First-principles data

compound & case & functional & remark & log10 of the uptake selectivity for W(110) over SiO₂ (ratio of rates) at 150 °C & log10 of the uptake selectivity for W(110) over SiO₂ (ratio of rates) at 250 °C & log10 of the uptake selectivity for W(110) over SiO₂ (ratio of rates) at 350 °C \\
\hline
bare W(110) versus amorphous SiO2 with 4.1 OH per nm² & initial uptake of (cyclopentadienyl)tris(dimethylamido)hafnium after the inhibitor 3-hexyne (100 Pa; a full layer wherever it stays), precursor at 10 Pa & transition-state theory on optB88-vdW//r2SCAN+rVV10 (no better than guessing on published processes) & r2SCAN+rVV10 missed its lab check on sticking probabilities; first steps on ideal surfaces, not a film's selectivity; one patch of a glass that a learned potential made; the slab has a lower form; this approach missed its lab check on selectivity; uptake on W(110) may be too low & -31.8 & -27.8 & -25.1 \\